{"compound": "TiSn2SiO8", "space_group": "P3m1", "system": "at 4 GPa", "method": "rigid-ion Morse (force field)", "average volume per atom [Å³ per atom]": 23.3}
{"compound": "AsBaBrPb", "space_group": "Pmm2", "method": "PBE", "lowest q = 0 optical phonon frequency ν_opt (minus sign if imaginary) [1/cm]": -25.12}
{"compound": "AuBiSn₂", "space_group": "P3̄m1", "method": "WC", "heat of formation [eV/atom]": -0.02}
{"compound": "Mo4S3Te5", "space_group": "Cm", "method": "r²SCAN+rVV10", "heat of formation [eV/atom]": -0.52}